According to r²SCAN, TaMo2 (Fmmm) has a formation energy of -0.09 eV/atom. At the LDA level, LaBiPb2 (P4/mmm) shows a shear modulus (Hill average) of 18.90 GPa, a Young's modulus (Hill average) of 51.28 GPa, a highest zone-centre vibration of the computed cell of 122.7 cm⁻¹, a Poisson's ratio (Hill average) of 0.356, a longitudinal speed of sound in a polycrystal of 2.775 km/s and a transverse speed of sound in a polycrystal of 1.312 km/s. According to r²SCAN, the (110) surface of CoPtNi (I4mm) (7.4 Å film) (remark: doubtful: it includes the strain energy of another functional's geometry) has a surface energy of 2.25 J/m2. At the HSE06@PBE level, InGa5N6 (P31m) shows a computed smallest direct gap of 2.596 eV. At the PBEsol level, ordered AlAs0.5Sb0.5 (R3m) (remark: doubtful: it includes the strain energy of another functional's geometry) shows a formation energy of -0.24 eV/atom. According to PBE, Ni2InSn (Fm-3m) has a lattice constant a of 6.341 Å, a density of 9.140 g/cm³, a mean distance to the nearest neighbour of 2.746 Å and a shortest distance between two atoms of 2.746 Å. At the PBEsol level, the (11-20) face of MgZnPI (P3m1) (d_slab = 4.3 Å) shows a surface energy of 0.31 J/m2. At the revPBE level, a Pb substitutional on Ge in a sheet of GeSe (1 of 16 replaced) (remark: doubtful: it includes the strain energy of another functional's geometry) shows a substitution energy of -0.52 eV. According to PBE+D4, Li3PSe2S2 (Fmm2) has a hole mass (harmonic mean over directions) of 0.996 m_e and an energy of mixing from Li3PS4 and Li3PSe4 in the I-42m structure of 4.399 meV/atom. At the PET-MAD-S 1.6 (machine-learned potential) level, ordered InP0.6As0.4 (R3m) shows a volume of 26.8 Å³/atom. According to vdW-DF2, O substituting for F in CrF3 (R-3c) (1 in 24) (remark: doubtful) has a computed widest gap near the Fermi level of 0.479 eV. According to PBE, the (100) surface of Ag3Sb (Pmmn) (7.4 Å film) has a mean distance to the nearest neighbour of 2.935 Å, a distance between the film's outermost nuclei of 5.292 Å and a shortest distance between two atoms of 2.857 Å. According to rVV10, a neutral W antisite on the Mo site (site 2 of 2) in ordered W0.25Mo0.75Te2 (P-6m2) (36 atoms per supercell) has a mean outward shift of the defect site's first shell of neighbours of 0.002 Å and a largest shift of a host atom of 0.002 Å. At the LDA level, As substituting for S (next to 3 Cd and 1 Hg) in Cd2HgZnS4 (P3m1) (6.25% As) (remark: doubtful: the moment doesn't fit the electron count, so bands are partly filled on this k-mesh) shows a net spin moment of the cell of 0.536 μB and a largest spin moment on one atom of 0.213 μB. According to PBEsol+D3(BJ), ordered Al1.5Ga0.5O3 (R3) (remark: doubtful: it includes the strain energy of another functional's geometry) has an energy of mixing from Al2O3 and Ga2O3 in the R-3c structure of 5.005 meV/atom. According to SCAN, the neutral In vacancy (site 3 of 3) in ordered Sc0.5In0.5N (Amm2) (24 atoms per supercell) (remark: doubtful: the moment doesn't fit the electron count, so bands are partly filled on this k-mesh) has a net spin moment of the cell of 2.844 μB and a largest spin moment on one atom of 0.356 μB.